Computed values

According to a test of r2SCAN+U's magnetic order (no splitting calculated), LiMn2O2F3 (Cmcm, no. 63) has a HSE06 mean altermagnetic band splitting of 0.000 eV.
According to r2SCAN+rVV10, Rb3CrI5F (Pm, no. 6) has a mass per unit volume of 4.29 g cm⁻³ and a cohesive energy per atom of 2.97 eV/atom.
At the r²SCAN level, VRe4B3 (I4/mcm, no. 140) shows a net magnetization of 0.0 μ_B/atom.
According to r2SCAN+rVV10, Tl3SbSe3 (R3m, no. 160) has a mass per unit volume of 7.65 g cm⁻³ and a cohesive energy per atom of 2.97 eV/atom.
According to an optimally tuned hybrid (PBE-based), Li2SnS3 (C2/c) has a tuned fraction of short-range exact exchange of 28.4 % and a spread of the WF selected for tuning of 1.95 Å².
According to constrained RPA (on PBEsol's bands without spin), Cu(NO3)2 (C2/c, no. 15) has a cRPA Hubbard U for the frontier d bands of 3.9 eV, a cRPA U/W ratio of the frontier d bands of 2.94 and an interionic electron-transfer cost normalised to the hopping-induced spread of the orbitals of 3.13.
According to r²SCAN, LuMn6Al6 (Imm2, no. 44) has a ΔH_f of -0.3 eV/atom.
According to r2SCAN+U, Mg3Fe3O8 (R-3m, no. 166) has a mass per unit volume of 4.19 g cm⁻³, a ΔE vs. competing phases of 52 meV per atom and a DOS at E_F of 0.18 per eV per atom.
At the HSE level, Na2Cu2TiS4 (P42/mcm, no. 132) shows a calculated lowest direct bandgap of 2.33 eV.
At the r²SCAN level, KAlF3 (Fm-3m, no. 225) shows a volume of 15 Å^3/atom.
At the r2SCAN+rVV10 level, MnGeN2 (Pna21) shows a mass per unit volume of 5.50 g cm⁻³, a ΔE vs. competing phases of -29 meV per atom and a cohesive energy per atom of 4.74 eV/atom. In the lab, it shows a density of 5.388 g/cm³ (MgGeN2 type, orthorhombic, calculated from unit cell).
At the r2SCAN+rVV10 level, Mn(NH3)2I2 (Pbam) shows a volume of 15 Å^3/atom.
At the r²SCAN level, FeV2O6 (P42/mnm) shows a maximum on-site magnetic moment of 3.76 Bohr magnetons, a net magnetization of 0.53 T, an abs((N_↑ − N_↓)/(N_↑ + N_↓)) at E_F of 100 % and an energetic preference for ferromagnetism over the lowest-lying alternative ordering of -32.7 meV per magnetic atom.
At the r²SCAN level, ThMn12-type ZrFe12 shows a net magnetization of 2.3 μ_B/atom.
At the DD-r2SCANH level, NaClO3 (P213) shows a calculated band-gap energy of 10.4 eV.
According to r²SCAN, NaCrTi2O6 (C2/m, no. 12) has a net magnetization of 0.3 μ_B/atom.
According to r2SCAN+rVV10, FeTaCl7 (P42/mmc, no. 131) has a volume of 26 Å^3/atom.
At the r²SCAN level, Cs2Ni3S4 (Fmmm, no. 69) shows a mass per unit volume of 4.29 g cm⁻³ and a cohesive energy per atom of 3.91 eV/atom.
According to GGA-PBE, NaSmSe2 (R-3m) has a ΔH_f of -1.7 eV/atom.
At the r²SCAN level, Tl5OsO6 (C2/m, no. 12) shows a volume of 18 Å^3/atom.
According to HSE06, on r2SCAN+rVV10's cells, Rb2LiRhBr6 (P-3m1, no. 164) has a HSE06 bandgap pressure coefficient dE_g/dP of -103.4 meV per GPa.
At the r²SCAN level, CdAl2ThO6 (R32, no. 155) shows a net magnetization of 0.0 μ_B/atom.
According to r2SCAN+rVV10, NiBO3 (R-3c) has a ΔH_f of -1.8 eV/atom.
At the HSE level, K2BiScTe4 (R-3m, no. 166) shows a ΔH_f of -1.1 eV/atom.